Computed values

Crystal & Space group & Method & Result \\
\hline
tetragonal KOs2Si2 & I4/mmm & r2SCAN meta-GGA & net magnetization 0.0 μB/atom \\
cubic Pd2InAl & Fm-3m & r2SCAN meta-GGA & calculated density 9.27 g/cm^3; energy above the lowest-energy combination of other phases 82 meV/atom; E_coh 4.22 eV atom⁻¹; density of states at the Fermi level 0.30 per eV per atom \\
tetragonal MgSiTe5 & I-4 & DD-RSH-CAM with spin-orbit coupling & computed energy gap 1.6 eV \\
monoclinic NbO2F & Cm & r2SCAN meta-GGA & formation energy from the elements -3.1 eV atom⁻¹ \\
tetragonal La3Rh4Ge16 & I4/mmm & r2SCAN meta-GGA & formation energy from the elements -0.5 eV atom⁻¹ \\
cubic MgPt2In & Fm-3m & DFT (PBEsol) & formation energy from the elements -0.6 eV atom⁻¹ \\
tetragonal TeBr2Cl2 & I-42m & r²SCAN+rVV10 with independent particles and HSE06's gap, at long wavelengths & IPA birefringence Δn(0) in the static limit 0.134; long-wavelength refractive index (IPA) 2.21 \\
orthorhombic ThAsTe2 & Cmcm & r²SCAN+rVV10 & net magnetization 0.0 μB/atom \\